{"compound": "hexagonal Hf4AsN2S", "space_group": "P-6m2", "method": "PET-OMat-S (machine-learned potential)", "lowest optical-branch frequency at the BZ center (negative for an imaginary mode) [cm-1]": 76.14}